Calculated properties

With r2SCAN, we obtain for monoclinic Ir$_3$Ni$_7$ in C2/m a calculated band gap E$_g$ of 0.00 eV.
With r2SCAN, we obtain for CaPdGe in Pnma a calculated band gap E$_g$ of 0.00 eV.
With r²SCANh, we obtain for tetragonal As$_4$BeSi$_2$Zn in I$\bar{4}$ a calculated band gap E$_g$ of 1.88 eV.
Calculations on BaInGeF in P3m1 with HSE06 yield a calculated band gap E$_g$ of 0.77 eV.